Simulation summary

Q: What does PBEsol give for ZrCd2 (I4_1/amd)?
A: The ΔEf is -0.12 eV per atom.

Q: What does LDA give for Ruddlesden–Popper K2SrTa2O7 (remark: doubtful: it includes the strain energy of another functional's geometry)?
A: The ΔEf is -3.09 eV per atom.

Q: What does r²SCAN+D3(BJ) give for NaAg2PCl6 (R3)?
A: The ΔEf is -0.90 eV per atom.

Q: What does MACE-MPA-0 (machine-learned potential) give for Cu2Co2In3Sn (Pmm2)?
A: The ΔEf is 0.10 eV per atom.

Q: What does PET-OMat-S+D3(BJ) (machine-learned potential) give for Ag2SiSe3 (Cc)?
A: The ΔEf is -0.23 eV per atom.

Task: estimate the revTPSS result for Ta2NiSi2 (P4/mbm).
Answer: ΔEf -0.54 eV per atom

Task: estimate the r²SCAN result for Ga6AlAs6Sb (R3m).
Answer: ΔEf -0.43 eV per atom

Q: What does LDA give for RbScI4O12 (C2) (remark: doubtful: it includes the strain energy of another functional's geometry)?
A: The ΔEf is -1.02 eV per atom.

Task: estimate the MS-PBEl result for Mn3Fe3PdNi (Cmcm) (remark: doubtful: it includes the strain energy of another functional's geometry).
Answer: ΔEf -0.01 eV per atom

Q: What does MACE-MPA-0 (machine-learned potential) give for PtCo2Ge2 (P4/mbm)?
A: The ΔEf is -0.16 eV per atom.

Task: estimate the r²SCAN+D3(BJ) result for ordered AlSe0.5S0.5 (P-3m1).
Answer: ΔEf -0.92 eV per atom

Q: What does r²SCAN give for TiPtRu2 (P2_1/m)?
A: The ΔEf is -0.48 eV per atom.